Formula	Method	Remark	Specific heat capacity in the harmonic approximation at 500 K [J/(g K)]	Specific heat capacity in the harmonic approximation at 600 K [J/(g K)]
W₆₁Ni₃₉ metallic glass	r2SCAN	a learned potential made the glass; some cells are partly ordered	0.181	0.182
a-(Al₂O₃)₀.₅₀₄(HfO₂)₀.₄₉₆	r²SCAN+rVV10	a learned potential made the glass	0.547	0.572